## SiC (space group P6_3mc), Be substituting for Si at the C-core basal-plane 90° Shockley partial, 4H polytype, Burgers vector 1/3⟨1-100⟩, line along ⟨11-20⟩, glide plane (0001), core structure: glide set, with the double-period reconstruction, one defect per 12.3 Å of line
HSE06 on r2SCAN geometries results
remark: the same calculation in r2SCAN missed its lab check in Si
defect–dislocation binding energy at midgap EF, q = -1 at the core and q = -2 in the bulk, positive for attraction: 0.63 eV
defect–dislocation binding energy for q = 0, positive for attraction: 2.00 eV
defect–dislocation binding energy for q = -1, positive for attraction: 1.09 eV
defect–dislocation binding energy for q = -2, positive for attraction: 0.16 eV